Computed values

## H/Si(001)-(2×1), H-covered everywhere but the reaction site, reaction Ge2H6(g) → GeH3* + GeH3* (dissociative adsorption) at the two atoms of one dimer (bare Si and bare Si), 2.36 nm² cell
HSE06-D3(BJ)//r²SCAN+rVV10 results
remark: not checked against measurements
adsorption energy before reaction (negative if bound): -0.72 eV
reaction energy (from the separated reactants to the product): -2.89 eV